First-principles data

gaseous SnCl2(NHMe2), name: dichloro(dimethylamine)tin
functional: binary-encounter-Bethe (BEB) theory on G0W0 levels//ωB97X-D3(BJ)
remark: not checked against measurements
total cross section for ionization by electron impact at 10 eV: 0.215 Å²
total cross section for ionization by electron impact at 12 eV: 1.25 Å²
total cross section for ionization by electron impact at 15 eV: 3.96 Å²
total cross section for ionization by electron impact at 20 eV: 8.67 Å²
total cross section for ionization by electron impact at 30 eV: 15.0 Å²
total cross section for ionization by electron impact at 50 eV: 19.6 Å²

amorphous SiO2 with 4.1 F per nm², C atom (bonded to 3 H and N; one of 4 alike) of intact adsorbed Mo(NtBu)2(NMe2)2, coverage 0.69 per nm²
functional: r2SCAN ΔSCF on r2SCAN+rVV10 geometries
remark: not checked against measurements; one small patch, and a learned potential made the glass; the surface is metastable, as it has a lower form
core-level C 1s binding-energy shift relative to C bonded to 3 H and N in gaseous Mo(NtBu)2(NMe2)2: 0.51 eV
initial-state part of the C 1s shift (relative to C bonded to 3 H and N in gaseous Mo(NtBu)2(NMe2)2): 1.16 eV
final-state (screening) part of the C 1s shift (relative to C bonded to 3 H and N in gaseous Mo(NtBu)2(NMe2)2): -0.65 eV